DFT results

We ran DFT-PBEsol on a (10-11) film of Nb2Ni6Ta5 (roughly 8 angstroms thick, using the ordered phase's crystallographic axes, outermost niobium atoms replaced by molybdenum) and found that its average distance from each atom to its closest neighbor is 2.493 Å, its vertical distance between the top and bottom atoms is 7.560 Å and its distance from a substituted site to the nearest host atom in the film is 2.627 Å.
When the (10-11) face of rhombohedral AlP3 (R-3m) (10.2 Å thick layer) is calculated with DFT-PBEsol, the theoretical minimum direct band gap is 1.011 eV.
When Hf3Co4Si4 (Immm) is calculated with DFT (r2SCAN), the electronic density of states near the Fermi level (within about 0.4 eV) is 0.602 states/eV per atom.
We ran GFN1-xTB (tight binding) on a neutral S vacancy defect (site 3 of 4) in trigonal MoS4Zr (P-3m1) (simulation box of 48 atoms) (remark: doubtful: it relaxed to a cell whose proportions differ from the given one's by over 8%) and found that its electronic density of states near the Fermi level (within about 0.4 eV) is 0.327 states/eV per atom.
We ran SG4 on Pd replacing Cu in tetragonal CuGe2Zr (P4/nmm) (1-in-8 replacement) and found that its electronic density of states near the Fermi level (within about 0.4 eV) is 0.416 states/eV per atom.
When Cd replacing Mn in tetragonal BaMnNiP2 (I-4m2) (1-in-5 replacement) is calculated with SOGGA, the electronic density of states near the Fermi level (within about 0.4 eV) is 0.673 states/eV per atom.
When the (010) face of monoclinic Ca5S6Sr (C2/m) (12.1 Å thick layer) is calculated with DFT (r2SCAN), the ionization potential (IP) is 4.67 eV.
When a neutral In vacancy defect (site 3 of 3) in monoclinic AlGa2In3P6 (Pm) (relative to the pure elements, supercell of 24 atoms) is calculated with DFT-PBEsol, the formation energy is 4.07 eV.
We ran hybrid DFT (HSE06) on the (11-20) face of rhombohedral AuBaInZn (R3m) (11.4 Å thick layer) and found that its theoretical energy gap is 0.00 eV.
When Rb2Mo3As3 (P-6m2) is calculated with DFT (r2SCAN), the lattice parameter a is 10.50 Å and the lattice parameter c is 4.445 Å.
We ran DFT (r2SCAN) on the (100) face of tetragonal F2HTl (I4/mcm) (11.7 Å thick layer) and found that its surface energy σ is 0.17 J m-2.
We ran CHGNet 0.3.0 (machine-learned potential) on Y7RuO12 (P1) (middle pair) (remark: doubtful: the cell isn't fully relaxed) and found that its pair binding energy (negative = bound) is 0.453 eV.